With PW91, we obtain for Al (I4/mmm) (remark: doubtful: it includes the strain energy of another functional's geometry) an energy relative to fcc of 66.58 meV per atom. With r2SCAN, we obtain for 4H-Ag (P6₃/mmc) (initial space group P63/mmc) (remark: doubtful: it includes the strain energy of another functional's geometry) an energy relative to fcc of -3.45 meV per atom. With PBEsol, we obtain for Pt (Im3̄m) (remark: doubtful: it includes the strain energy of another functional's geometry) an energy relative to fcc of 121.8 meV per atom. Calculations on Pd (Cmcm) with MACE-MPA-0 (machine-learned potential) yield an energy relative to fcc of 148.0 meV per atom. With LDA, we obtain for Ni (I4/mmm) (remark: doubtful: it includes the strain energy of another functional's geometry) an energy relative to fcc of 89.84 meV per atom. Calculations on Ir (P63/mmc) with MACE-MPA-0 (machine-learned potential) yield an energy relative to fcc of 38.25 meV per atom.